Computed values

BaSiP₂ (C2/c, no. 15) / r2SCANh / net magnetization 0.00 μ_B/atom
copper selenate (P-1, no. 2) / r2SCANh / net magnetization 0.00 μ_B/atom
NdIr2Si2 (P4/nmm) / r²SCAN (remark: 4f moments left out) / net magnetization 0.00 μ_B/atom
ZrNbSe (P4/nmm, no. 129) / r2SCAN+rVV10 / net magnetization 0.00 μ_B/atom
wolframite-type scandium tantalate / HSE06 / net magnetization 0.00 μ_B/atom
LaCu₃O₄ (Pm-3n, no. 223) / GGA-PBEsol / net magnetization 0.00 μ_B/atom
Li3As4O12 (P-1) / r2SCAN+rVV10 (remark: the magnetic order is undecided) / net magnetization 0.05 μ_B/atom
TiSnBO₃N (P3, no. 143) / r²SCAN / net magnetization 0.00 μ_B/atom
CaCoSi₂ (P2₁/m, no. 11) / r²SCAN / net magnetization 0.00 μ_B/atom
Ca₂GdTaO₆ (P2₁, no. 4) / r²SCAN / net magnetization 0.00 μ_B/atom
Ba₂Ac₂FeCrTi₂O₁₂ (I-42d, no. 122) / r²SCAN / net magnetization 0.00 μ_B/atom
Li₄Mg₂GeSi₃Te₄S₈ (P1, no. 1) / r2SCANh / net magnetization 0.00 μ_B/atom